At the r²SCAN level, the point defect Br_i in hexagonal tungsten monocarbide in P-6m2, no. 187 (lowest-energy site, Br kicks out C and occupies its site, Br coordinated by 6 W and 9 C, host C displaced off-lattice) shows a vibrational energy ħω of Br in the fixed host (lowest of three modes) of 37 meV, a vibrational energy ħω of Br in the fixed host (middle of three modes) of 39 meV and a vibrational energy ħω of Br in the fixed host (highest of three modes) of 40 meV.